Simulation summary

Ti3Fe5RuSi3 (space group Imm2); r2SCAN; average distance from Ru to its 8 nearest neighbors 2.504 angstrom